Simulation summary

The 193Ir Mössbauer spectrum of Zr5Ir2In4 (Pbam, No. 55) was studied in r2SCAN, where its δ(Ir) relative to metallic Ir equals 1.75 mm/s.
Within r2SCAN, the 193Ir Mössbauer spectrum of Rb3Na2IrO6 (C2/m, No. 12) is found to have a δ(Ir) relative to metallic Ir of 1.47 mm/s.
The 193Ir Mössbauer spectrum of PdIrVO6 (P-31c) was studied in r2SCAN, where its δ(Ir) relative to metallic Ir equals -0.85 mm/s.
The 193Ir Mössbauer spectrum of Sr6IrZn2 (P21/c, No. 14) was studied in r2SCAN, where its δ(Ir) relative to metallic Ir equals 3.20 mm/s.
The 193Ir Mössbauer spectrum of ScIrPtZn (Pmmm, No. 47) was studied in r2SCAN, where its δ(Ir) relative to metallic Ir equals -0.02 mm/s.
Within r²SCAN+rVV10, the 193Ir Mössbauer spectrum of IrAsTe4 (P2/m, No. 10) is found to have a δ(Ir) relative to metallic Ir of -0.63 mm/s.
The 193Ir Mössbauer spectrum of Sr3NiIrO6 (R-3c, No. 167) was studied in r2SCAN, where its δ(Ir) relative to metallic Ir equals -0.70 mm/s.
The 193Ir Mössbauer spectrum of ZrIrZn (Cmcm, No. 63) was studied in r2SCAN, where its δ(Ir) relative to metallic Ir equals 1.55 mm/s.
Within r2SCAN, the 193Ir Mössbauer spectrum of IrCu5Zn6 (Cmmm, No. 65) is found to have a δ(Ir) relative to metallic Ir of -0.55 mm/s.
The 193Ir Mössbauer spectrum of Ir2In2Ga (Immm) was studied in r2SCAN, where its δ(Ir) relative to metallic Ir equals -0.19 mm/s.
Within r2SCAN, the 193Ir Mössbauer spectrum of La3Ir2Cu2Ge4 (Immm, No. 71) is found to have a δ(Ir) relative to metallic Ir of -0.48 mm/s.
Within r2SCAN, the 193Ir Mössbauer spectrum of ScInIrO6 (P-31c, No. 163) is found to have a δ(Ir) relative to metallic Ir of 0.75 mm/s.
Within r2SCAN, the 193Ir Mössbauer spectrum of Hf3Ir2PdAl3 (P-62m, No. 189) is found to have a δ(Ir) relative to metallic Ir of 1.62 mm/s.
The 193Ir Mössbauer spectrum of ZrIr4Zn2Sn (P4/mmm, No. 123) was studied in r2SCAN, where its δ(Ir) relative to metallic Ir equals -0.53 mm/s.
Within r2SCAN, the 193Ir Mössbauer spectrum of Sc2IrPd (P4/mmm, No. 123) is found to have a δ(Ir) relative to metallic Ir of 1.35 mm/s.
Within r2SCAN, the 193Ir Mössbauer spectrum of FeIr (Pm-3m, No. 221) is found to have a δ(Ir) relative to metallic Ir of 0.11 mm/s.
The 193Ir Mössbauer spectrum of Sc4RhIr (C2/c, No. 15) was studied in r2SCAN, where its δ(Ir) relative to metallic Ir equals 2.77 mm/s.
Within r2SCAN, the 193Ir Mössbauer spectrum of Cr8Ir (I4/mmm, No. 139) is found to have a δ(Ir) relative to metallic Ir of 0.95 mm/s.
Within r2SCAN, the 193Ir Mössbauer spectrum of SrNbIr (P4/nmm) is found to have a δ(Ir) relative to metallic Ir of 2.72 mm/s.
The 193Ir Mössbauer spectrum of Ba2IrAu3Sn4 (P-4m2) was studied in r2SCAN, where its δ(Ir) relative to metallic Ir equals -0.45 mm/s.
Within r²SCAN+rVV10, the 193Ir Mössbauer spectrum of La8IrPt3Te4 (R-3m, No. 166) is found to have a δ(Ir) relative to metallic Ir of 3.67 mm/s.
Within r²SCAN+rVV10, the 193Ir Mössbauer spectrum of Ta2IrTe6 (C2/m, No. 12) is found to have a δ(Ir) relative to metallic Ir of -0.53 mm/s.
Within r2SCAN, the 193Ir Mössbauer spectrum of IrZn2 (Pnma, No. 62) is found to have a δ(Ir) relative to metallic Ir of -1.08 mm/s.
Within r2SCAN, the 193Ir Mössbauer spectrum of Zr2IrAl (P21/m, No. 11) is found to have a δ(Ir) relative to metallic Ir of 1.83 mm/s.